At the PBEsol level, Ca₄GeO₈Sr₂ (space group I4/mmm, #139) shows a static dielectric constant of 17.
At the PBEsol level, strontium metaborate (SrB₂O₄) (space group Cccm, #66) shows a static dielectric constant of 8.
According to PBEsol, GaSSe (space group Pmna, #53) (remark: doubtful: it relaxed to a cell whose proportions differ from the given one's by over 8%) has a static dielectric constant of 17.
According to r2SCAN, Be2SSe (space group I-42d) (at 12 GPa) has a static dielectric constant of 7.
At the r2SCAN level, KNaCdSnS4 (space group I-4) shows a static dielectric constant of 9.
According to PBEsol, Cd₂P₄SiSn (space group I4̄, #82) (remark: doubtful) has a static dielectric constant of 14.
At the PBEsol level, MgSeTe₂Zn₂ (space group P3m1, #156) (remark: doubtful) shows a static dielectric constant of 11.
At the PBEsol level, AgS₂Sc (space group P3m1, #156) shows a static dielectric constant of 18.
At the PBEsol level, BeS₃SeZn₃ (space group R3m, #160) shows a static dielectric constant of 9.
At the r2SCAN level, BeCd₂S₄Zn (space group R3m, #160) shows a static dielectric constant of 9.
At the r2SCAN level, BiRhZr (space group F4̄3m, #216) (remark: doubtful) shows a static dielectric constant of 24.
At the r2SCAN level, gallium arsenate (GaAsO₄) (space group Cmmm, #65) shows a static dielectric constant of 15.
At the PBEsol level, B₂O₆PbSn (space group R3̄, #148) (uniaxial strain ∥ [0001]: +3%, transverse dimensions constant) shows a static dielectric constant of 17.
According to PBEsol, BiCsS₂ (space group R3m, #160) (remark: doubtful) has a static dielectric constant of 35.
At the PBEsol level, Mg₂NaP₂Rb (space group P4mm, #99) (using the KNaMg₂P₂ cell parameters) shows a static dielectric constant of 14.
According to r2SCAN, CdS₅Se₃Zn₇ (space group P3m1, #156) has a static dielectric constant of 9.
According to r2SCAN, Ba₃Br₄Cl₄Sr (space group I4mm, #107) has a static dielectric constant of 8.
At the r2SCAN level, Ba₄S₂SeTe (space group Pmmm, #47) ([001] axis strained uniaxially by +1.5%) shows a static dielectric constant of 17.
At the PBEsol level, AgF₆GaSn (space group P3, #143) (under biaxial strain of -1.5% in the (0001) plane) shows a static dielectric constant of 18.
According to PBEsol, AgCu₂FrSe₂ (space group C2/m, #12) (under biaxial strain of -2% in the (010) plane) has a static dielectric constant of 7.
According to r2SCAN, GaLi₂Te₄Tl (space group I4̄, #82) ([001] axis strained uniaxially by -1%) has a static dielectric constant of 12.
At the PBEsol level, Cs₂O₂S₂W (space group C2/c, #15) (under biaxial strain of -2.25% in the (001) plane) shows a static dielectric constant of 6.
According to r2SCAN+D3(BJ), CsNaOsO4 (space group I-4) has a static dielectric constant of 4.
According to PBEsol, CsNbO3 (space group R3m) has a static dielectric constant of 13.